DFT results

| Compound | Space group | Case | Method | Result |
|---|---|---|---|---|
| delafossite CuCrO₂ (01-12) surface | - | - | the study of adsorption in HSE06 (starting from r2SCAN's structures) | E_ads(O) from HSE06 2.34 eV; CO adsorption energy (HSE06) -0.48 eV; HSE06 adsorption energy of O relative to that of CO 2.81 eV |
| hexagonal V₂Ga₂C (0001) surface | P6₃/mmc | - | the study of adsorption in HSE06 (starting from r2SCAN's structures) | E_ads(O) from HSE06 -0.27 eV |
| HgZn3Te4 | I-42m | (102) surface | the study of adsorption in HSE06 (starting from r2SCAN+rVV10's structures) | E_ads(O) from HSE06 2.00 eV; E_ads(S) from HSE06 0.72 eV; E_ads(O) − E_ads(S) (HSE06) 1.28 eV |
| tetragonal CuAu (001) surface | I4₁/amd | - | the study of adsorption in HSE06 (starting from r2SCAN's structures) | E_ads(O) from HSE06 2.07 eV; OH adsorption energy (HSE06) 0.63 eV; HSE06 adsorption energy of O relative to that of OH 1.44 eV |